DFT results

Q: What does HSE06 give for interstitial H next to interstitial H in monoclinic HfO2 (P21/c) (net spin 1 μB at charge +1 and 0 μB at charge 0, in a metastable form at charge +1) (remark: one charge is never the lowest (negative U))?
A: The generalized coordinate change ΔQ, charge states +1/0 is 4.13 amu^½ Å and the largest atomic displacement between the +1 and 0 charge states is 0.82 angstrom.